Simulation summary

[LDA] Ca₂Ge₃O₈(1 1 0) surface in C2/m, slab thickness = 5.1 Å: CBM depth below vacuum = 4.08 eV